crystal, space group, theory, result
Mg2PtAg, P4/mmm, r2SCAN, EFG Vzz (Pt) 7.62 ×10²¹ V/m²; η of the EFG at Pt 0.00
La2Ni2Pt5In, P4/mbm, r2SCAN, EFG Vzz (La) -0.83 ×10²¹ V/m²; η of the EFG at La 0.47; La quadrupolar coupling magnitude 4.15 MHz; highest La NQR frequency 0.870 MHz
HfPd6Pt, P4/mmm, r2SCAN, EFG Vzz (Hf) -7.58 ×10²¹ V/m²; Hf quadrupolar coupling magnitude 617 MHz; highest Hf NQR frequency 132 MHz; EFG Vzz (Pt) -2.80 ×10²¹ V/m²; η of the EFG at Pt 0.00
Ir2Ga2Si, P-3m1, r2SCAN, EFG Vzz (Ir) -2.45 ×10²¹ V/m²; η of the EFG at Ir 0.00; Ir quadrupolar coupling magnitude 48.3 MHz; highest Ir NQR frequency 24.2 MHz
TlAlIrO6, P-31c, r2SCAN, EFG Vzz (Ir) 5.39 ×10²¹ V/m²; η of the EFG at Ir 0.16; Ir quadrupolar coupling magnitude 106 MHz; highest Ir NQR frequency 53.4 MHz
Ag6AuSn, Pmm2, r2SCAN, EFG Vzz (Au) 3.74 ×10²¹ V/m²; η of the EFG at Au 0.33; Au quadrupolar coupling magnitude 49.5 MHz; highest Au NQR frequency 25.2 MHz
Ba12Pd5Au, C2/m, r2SCAN+rVV10, EFG Vzz (Au) -2.58 ×10²¹ V/m²; η of the EFG at Au 0.02; Au quadrupolar coupling magnitude 34.1 MHz; highest Au NQR frequency 17.1 MHz
Ba2Pt6SiB, R-3m, r2SCAN, EFG Vzz (B) 0.37 ×10²¹ V/m²; B quadrupolar coupling magnitude 0.363 MHz